Computed values

gaseous PtI2, N2 bath gas at 100 Pa, reactant at 10 Pa by unimolecular rate theory on CCSD(T)//PBE0-D3(BJ) (remark: the same calculation in ωB97M-V missed its lab check on main-group rates; a large T1 diagnostic; the program warned about an electronic state; spin-orbit coupling is treated only roughly) → log10 of an upper bound on the total one-step unimolecular decomposition rate in s⁻¹ (100 °C) -20.9, log10 of an upper bound on the total one-step unimolecular decomposition rate in s⁻¹ (200 °C) -14.3, log10 of an upper bound on the total one-step unimolecular decomposition rate in s⁻¹ (300 °C) -10.1, log10 of an upper bound on the total one-step unimolecular decomposition rate in s⁻¹ (400 °C) -7.2
gaseous Rh(Me-amd)(CO)2, 10 Pa in 100 Pa of N2, Me-amd: N,N'-dimethylacetamidinate by unimolecular rate theory on PBE0-D3(BJ) (remark: the same calculation in ωB97M-V missed its lab check on main-group rates) → log10 of an upper bound on the total one-step unimolecular decomposition rate in s⁻¹ (300 °C) -2.1, log10 of an upper bound on the total one-step unimolecular decomposition rate in s⁻¹ (400 °C) 0.9